Calculated properties

crystal; space group; functional; remark; energy of mixing ΔE_mix (reference states: CaTaNO2 and ZnTaNO2, both in space group I4/mcm) [meV/atom]
CaZnTa2N2O4; I-42m, #121; LDA; doubtful: it includes the strain energy of another functional's geometry; -6.225